r2SCAN on HSE06 geometries run on zinc-blende GaAs [F-43m], Ag on Ga's site, charge -1, spin 1/2, about C1 symmetry, nucleus: As with 3 Ga at 2.40 to 2.43 Å and 1 Ag at 2.51 Å, 4.09 Å from the atom with the most spin (remark: sensitive to the k-mesh) finished: ⁷⁵As nuclear quadrupole coupling constant = -77.9 MHz, spin-up minus spin-down electron count in the atom's Voronoi cell = 0.053 electrons